We ran DFT (PBEsol) on VGa4 [Im-3m] and found that its density of states N(E) averaged over approximately EF ± 0.4 eV is 0.826 states/eV per atom, its spin polarization near EF is -11.08 % and its largest on-site spin moment is 0.327 μB.